Simulation summary

(1 1 0) Ba$_{2}$MgSO$_{6}$ surface in Fm$\bar{3}$m, film thickness 5.5 Å by HSE06@PBE => electron affinity 2.77 eV
Hf4TiN5 in I4/m, (110) surface, 10.0 Å film by MS-B86bl => density of states within about 0.2 eV of the Fermi level 0.385 states/eV per atom